First-principles data

When Al4P2AsSb [P-42m] is calculated with PET-OMAD-S (machine-learned potential), the E$_f$ is -0.4 eV per atom.
We ran r²SCAN+rVV10 on Zn$_5$Au [P-62m] and found that its E$_f$ is -0.1 eV per atom.
When CuIrCa$_2$C [P4/mmm] is calculated with SOGGA, the E$_f$ is 0.0 eV per atom.
We ran optB88-vdW on VWGe$_2$Si$_2$ [Cm] (remark: doubtful: it includes the strain energy of another functional's geometry) and found that its E$_f$ is -0.1 eV per atom.